[B3LYP-D4/C-PCM] aqueous cleavage of the Zn-O bond of Zn(OH)(H2O)2-OZn(OH)(H2O)2 (a cluster model of an oxide of In, Ga, Zn or Sn, such as IGZO or ITO) by water, model with 3 extra explicit waters, bond hydrolysis in pure water (remark: this method missed its lab check; the metal has fewer neighbors than in many solids, so may react far more easily than its film; the metal may hold too few waters; ωB97M-V's barriers on metals are below measured ones; forms with a further bridge, which can be much lower, were left out): Gibbs energy rise at 25 °C (between the two points that set ωB97M-V's barrier) = 39.1 kJ/mol
[B3LYP-D4/C-PCM] the aqueous cleavage of the Si-N bond of Si(NH2)2F-NHSiH3 (a cluster model of silicon nitride) by water (helped by F⁻), 3 further explicit waters, etchant at 1 mol/L, associative path (remark: this method missed its lab check; probably overstates the barrier, as another protonated group would leave first; ωB97M-V's Si-N barriers are far below those from measured etch rates): Gibbs energy rise at 25 °C (between the two points that set ωB97M-V's barrier) = 62.9 kJ/mol
[B3LYP-D4/C-PCM] aqueous cleavage of the Si-O bond of Si(OH)2-O in the ring Si(OH)2O(Si(OH)2O)3 (a cluster model of SiO2) by HF, 3 added explicit waters, c(etchant) = 1 mol/L, along the associative path (remark: this method missed its lab check): Gibbs energy rise at 25 °C (between the two points that set ωB97M-V's barrier) = 45.1 kJ/mol
[B3LYP-D4/C-PCM] aqueous cleavage of the Ti-N bond of Ti(OOH)(OH)2-NHTi(OH)3 (a cluster model of titanium nitride in peroxide) by acid hydrolysis with H3O⁺, microsolvated by 3 additional H2O, c(etchant) = 1 mol/L, bond hydrolysis (remark: this method missed its lab check; the metal has fewer neighbors than in many solids, so may react far more easily than its film; the metal may hold too few waters; ωB97M-V's barriers on metals are below measured ones; forms with a further bridge, which can be much lower, were left out): Gibbs energy rise at 25 °C (between the two points that set ωB97M-V's barrier) = 22.6 kJ/mol
[B3LYP-D4/C-PCM] acid hydrolysis of the B–F bond in [BF3–F]⁻ by H3O⁺ in aqueous solution, microsolvated by 3 additional H2O, c(etchant) = 1 mol/L, direct path without an adduct (remark: this method missed its lab check): Gibbs energy rise at 25 °C (between the two points that set ωB97M-V's barrier) = 125.3 kJ/mol
[B3LYP-D4/C-PCM] the aqueous cleavage of the Si-O bond of Si(OH)2-O in the ring Si(OH)2O(SiH2O)3 (a cluster model of SiO2) by water (helped by H3PO4), 3 further explicit waters, etchant at 1 mol/L, associative path (remark: this method missed its lab check): Gibbs energy rise at 25 °C (between the two points that set ωB97M-V's barrier) = 91.2 kJ/mol
[B3LYP-D4/C-PCM] the aqueous cleavage of the Si-Si bond of SiH(SiH3)2-SiH3 (a cluster model of silicon) by water (helped by H3PO4), 3 further explicit waters, etchant at 1 mol/L, associative path (remark: this method missed its lab check): Gibbs energy rise at 25 °C (between the two points that set ωB97M-V's barrier) = 170.5 kJ/mol
[B3LYP-D4/C-PCM] hydrolysis of the Si–C bond in Si(OH)3-C(SiH3)3 (a cluster model of SiC or SiCO) by water in aqueous solution, direct reaction in pure water with 3 more waters included explicitly, no intermediate adduct (remark: this method missed its lab check): Gibbs energy rise at 25 °C (between the two points that set ωB97M-V's barrier) = 132.0 kJ/mol
[B3LYP-D4/C-PCM] OH⁻-mediated Si–N bond scission in the SiCN model cluster Si(NH2)3-N(CH3)2 in water, 3 added explicit waters, c(etchant) = 1 mol/L, along the associative path (remark: this method missed its lab check; ωB97M-V's Si-N barriers are far below those from measured etch rates): Gibbs energy rise at 25 °C (between the two points that set ωB97M-V's barrier) = 78.0 kJ/mol
[B3LYP-D4/C-PCM] aqueous cleavage of the Si-N bond of Si(OH)2-NH in the ring Si(OH)2NH(SiH2NH)2 (a cluster model of silicon nitride) by F⁻, 3 added explicit waters, c(etchant) = 1 mol/L, along the associative path (remark: this method missed its lab check; ωB97M-V's Si-N barriers are far below those from measured etch rates): Gibbs energy rise at 25 °C (between the two points that set ωB97M-V's barrier) = 80.8 kJ/mol
[B3LYP-D4/C-PCM] aqueous-phase scission of the germanium–tin bond in GeH3-SnH3 (a molecular model for GeSn) by the F⁻ ion, microsolvated by 3 additional H2O, c(etchant) = 1 mol/L, direct path without an adduct (remark: this method missed its lab check): Gibbs energy rise at 25 °C (between the two points that set ωB97M-V's barrier) = 149.1 kJ/mol
[B3LYP-D4/C-PCM] OH⁻-mediated Si–O bond scission in the SiO2 model cluster Si(OH)3-OSiH3 in water, 3 added explicit waters, c(etchant) = 1 mol/L, along the associative path (remark: this method missed its lab check): Gibbs energy rise at 25 °C (between the two points that set ωB97M-V's barrier) = 70.5 kJ/mol
[B3LYP-D4/C-PCM] aqueous cleavage of the Ge-Ge bond of GeH3-GeH3 (a cluster model of germanium) by HF, microsolvated by 3 additional H2O, c(etchant) = 1 mol/L, direct path without an adduct (remark: this method missed its lab check; ωB97M-V's barriers for Ge and SiGe are far above those from measured etch rates): Gibbs energy rise at 25 °C (between the two points that set ωB97M-V's barrier) = 162.3 kJ/mol
[B3LYP-D4/C-PCM] the aqueous cleavage of the Si-Si bond of Si(SiH3)2(OH)-SiH3 (a cluster model of silicon) by HF, no further explicit waters, etchant at 1 mol/L, direct path with no adduct (remark: this method missed its lab check): Gibbs energy rise at 25 °C (between the two points that set ωB97M-V's barrier) = 161.2 kJ/mol
[B3LYP-D4/C-PCM] aqueous Si–Ge oxidation reaction between H2O2 and the SiH2(OH)–Ge(GeH3)3 molecular cluster model of SiGe, 3 additional explicit water molecules, 1 M etchant, stepwise oxidation (remark: this method missed its lab check; ωB97M-V's barriers for Ge and SiGe are far above those from measured etch rates): Gibbs energy rise at 25 °C (between the two points that set ωB97M-V's barrier) = 78.0 kJ/mol
[B3LYP-D4/C-PCM] aqueous Si(OH)3-CH(SiH3)2 + HF2⁻ reaction (Si-C bond broken, SiC or SiCO cluster model), 3 added explicit waters, c(etchant) = 1 mol/L, along the associative path (remark: this method missed its lab check): Gibbs energy rise at 25 °C (between the two points that set ωB97M-V's barrier) = 135.4 kJ/mol
[B3LYP-D4/C-PCM] aqueous oxidation of the Si-Si bond of Si(SiH3)F2-SiH3 (a cluster model of silicon) by H2O2 with H3O⁺, 3 more explicit waters, c(etchant) = 1 mol/L, etchant preassembled, oxidation in multiple steps (remark: this method missed its lab check): Gibbs energy rise at 25 °C (between the two points that set ωB97M-V's barrier) = 75.5 kJ/mol
[B3LYP-D4/C-PCM] aqueous cleavage of the Si-H bond of Si(OSiH3)(SiH3)(OH)-H (a cluster model of silicon with oxygen) by F⁻, 3 added explicit waters, c(etchant) = 1 mol/L, along the associative path (remark: this method missed its lab check): Gibbs energy rise at 25 °C (between the two points that set ωB97M-V's barrier) = 82.8 kJ/mol
[B3LYP-D4/C-PCM] the aqueous cleavage of the Si-F bond of Si(SiH3)3-F (a cluster model of silicon after a halogen's etch) by water (helped by F⁻), 3 further explicit waters, etchant at 1 mol/L, associative path (remark: this method missed its lab check): Gibbs energy rise at 25 °C (between the two points that set ωB97M-V's barrier) = 44.8 kJ/mol
[B3LYP-D4/C-PCM] Ge-Ge cleavage step of SiGe etching by aqueous HF (modeled with the GeH(GeH3)(SiH3)-GeH3 cluster), microsolvated by 3 additional H2O, c(etchant) = 1 mol/L, direct path without an adduct (remark: this method missed its lab check; ωB97M-V's barriers for Ge and SiGe are far above those from measured etch rates): Gibbs energy rise at 25 °C (between the two points that set ωB97M-V's barrier) = 172.9 kJ/mol
[B3LYP-D4/C-PCM] aqueous cleavage of the Si-H bond of Si(SiH3)(NH2)(OH)-H (a cluster model of silicon with nitrogen) by water, neat H₂O, associative path, 3 added explicit H₂O (remark: this method missed its lab check; probably overstates the barrier, as another protonated group would leave first): Gibbs energy rise at 25 °C (between the two points that set ωB97M-V's barrier) = 78.9 kJ/mol
[B3LYP-D4/C-PCM] the aqueous cleavage of the Ga-N bond of Ga(OH)2(H2O)-NHGa(OH)2(H2O) (a cluster model of GaN) by HF, 3 further explicit waters, etchant at 1 mol/L, a path on which the metal first binds the new group (remark: this method missed its lab check; the metal has fewer neighbors than in many solids, so may react far more easily than its film; the metal may hold too few waters; ωB97M-V's barriers on metals are below measured ones; forms with a further bridge, which can be much lower, were left out): Gibbs energy rise at 25 °C (between the two points that set ωB97M-V's barrier) = 48.5 kJ/mol
[B3LYP-D4/C-PCM] neutral aqueous hydrolysis of GeH2(OH)–SGeH3 (a cluster mimicking GeS2) at the Ge–S bond, neat H₂O, associative path, 3 added explicit H₂O (remark: this method missed its lab check; rough, as its top isn't a saddle): Gibbs energy rise at 25 °C (between the two points that set ωB97M-V's barrier) = 98.9 kJ/mol
[B3LYP-D4/C-PCM] the aqueous cleavage of the In-O bond of In(OH)2(H2O)-OSi(OH)3 (a cluster model of a silicate of In) by OH⁻, 3 further explicit waters, etchant at 1 mol/L, hydrolysis (remark: this method missed its lab check; the metal has fewer neighbors than in many solids, so may react far more easily than its film; the metal may hold too few waters; ωB97M-V's barriers on metals are below measured ones; forms with a further bridge, which can be much lower, were left out): Gibbs energy rise at 25 °C (between the two points that set ωB97M-V's barrier) = 19.8 kJ/mol